Computed values

We ran mBEEF on CHfN2V3 [Imm2, no. 44] and found that its D(E) averaged from about 0.2 eV below to about 0.2 eV above E_F is 0.601 states/eV per atom.